Al<sub>5</sub>Rh<sub>6</sub>Mg(011) slab [Immm, no. 71], Mg termination above Rh | r2SCAN | WF: 3.53 eV
In<sub>2</sub>BaSe<sub>4</sub>(010) slab [Fddd, no. 70], Se termination above 2 Ba and, on the other side, Se termination above In | r²SCAN+rVV10 | average surface energy: 0.60 J/m^2 | E − E<sub>VBM</sub> of occupied surface states: 0.52 eV | azimuthally averaged mean surface stress (tensile > 0): 0.2 N/m
Ti6N5 [C2/m], (10-1) surface, ending in Ti over Ti4N5 | r2SCAN | WF: 2.95 eV
CdAg<sub>2</sub>SiTe<sub>2</sub>Se<sub>2</sub> [C2, no. 5], lithium atom occupying a cadmium lattice site | r²SCAN+rVV10 with HSE06 band edges | (-1/0) defect level above the top of the valence band: 0.07 eV | (-1/0) defect level below the bottom of the conduction band: 1.26 eV